With DFT (r2SCAN), we obtain for IrPt5 (C2/m) (under an applied pressure of 8 GPa) a volume per atom of 14.7 A^3/atom. Calculations on ScGa2Al2 (I4/mmm) (same cell size and shape as YbGa2Al2) with DFT (r2SCAN) yield a DOS near EF (about ±0.2 eV) of 0.531 states/eV per atom, an elastic constant C11 of 63.24 GPa, an elastic constant C12 of 65.96 GPa, an elastic constant C13 of 44.45 GPa, an elastic constant C33 of 132.6 GPa and an elastic constant C44 of -5.70 GPa. Calculations on MgHg3S4 (R3m) with TM yield a volume per atom of 25.0 A^3/atom. With WC, we obtain for BaCuIn (C2/m) (remark: doubtful: it includes the strain energy of another functional's geometry) a ΔHf of -0.21 eV/atom. With RPA@r²SCAN, we obtain for CuZrN2 (P3m1) a ΔHf of -0.56 eV/atom. Calculations on CaInCl6 (Fm-3m) with DFT (LDA) yield a DOS near EF (about ±0.2 eV) of 1.018 states/eV per atom, a Hill-averaged shear modulus GH of 8.27 GPa, a Hill Young's modulus EH of 22.90 GPa, an elastic constant C11 of 84.18 GPa, an elastic constant C12 of 7.71 GPa and an elastic constant C44 of 0.55 GPa. Calculations on Ta6CuP2 (P-62m) with PET-MAD-S 1.6 (machine-learned potential) yield a ΔHf of -0.43 eV/atom. With DFT-PBEsol, we obtain for VNb2CN2 (P-3m1) a DOS near EF (about ±0.2 eV) of 0.586 states/eV per atom. With DFT-PBEsol, we obtain for CrCu3 (I4/mmm) (remark: not the ground state) a net spin moment of 0.95 μB/atom. With r²SCAN+rVV10, we obtain for C6H8B2Te4 (P-1) a hole effective mass (harmonic mean over directions) of 1.517 m_e. With DFT (r2SCAN), we obtain for PdSn6 (P4/mmm) (remark: doubtful) a DOS near EF (about ±0.2 eV) of 0.397 states/eV per atom. With DFT-PBEsol, we obtain for InGeP (P63mc) (-4.5% biaxial strain in the (11-20) plane) (remark: doubtful) a unit-cell edge length c of 10.42 angstrom and a distance from In to its farthest first-shell neighbor of 3.131 angstrom. With DFT (r2SCAN), we obtain for Hf9Ta2NbO3 (P-3m1) (-2.25% strain applied along the [0001] axis) an average Poisson strain of 0.499 %. Calculations on Sr2SnSb2 (Cmc21) with DFT-PBEsol yield a Hill-averaged shear modulus GH of 14.87 GPa, a Hill Young's modulus EH of 38.87 GPa, a ν_VRH of 0.307, a longitudinal wave speed cL in a polycrystal of 3.163 km s⁻¹, a transverse sound velocity vt of the polycrystalline aggregate of 1.669 km s⁻¹ and a θD from elastic constants of 172.4 K. Calculations on CaC2 (I4/mmm) ((001) biaxial strain, ε = +4.5%) with optB88-vdW yield a hole effective mass (harmonic mean over directions) of 2.310 m_e, a strain-induced change in total energy of 22.64 meV atom⁻¹ and an average of the two in-plane principal stresses (tension taken as positive) of 4.531 GPa. With DFT (r2SCAN), we obtain for YFeTl5 (I4/mmm) a K0 of 54 GPa. Calculations on Rb4KNaSb2 (P-6m2) with DFT (r2SCAN) yield a lattice constant a of 5.975 angstrom, a unit-cell edge length c of 11.48 angstrom, a calculated density of 3.029 g cm⁻³ and an average nearest-neighbor distance of 3.616 angstrom. With rev-vdW-DF2, we obtain for Si9C7 (P3m1) (at 8 GPa) a DOS near EF (about ±0.4 eV) of 0.209 states/eV per atom. With hybrid DFT (HSE06), we obtain for PbZn5S5Se (P3m1) a calculated bandgap of 1.48 eV. With AM05, we obtain for C16H2Br2F10N4 (P-1) (at 6 GPa) (remark: doubtful) an effective mass of electrons of 3.57 m_e. Calculations on RbLiCuAs (P21/m) ((001) biaxial strain, ε = +3%) with TASK yield a calculated Eg^dir of 1.328 eV. Calculations on Hf2SnS5Se (P3m1) with PET-OMat-S+D3(BJ) (machine-learned potential) yield a lowest zone-center optical phonon frequency (negative if imaginary) of 22.10 cm^-1. Calculations on C8H18N2O4 (C2/m) (under an applied pressure of 4 GPa) with rVV10 yield a lowest zone-center optical phonon frequency (negative if imaginary) of -94.56 cm^-1. With hybrid DFT (HSE06), we obtain for AuCoS2 (R-3m) a calculated Eg^dir of 2.724 eV.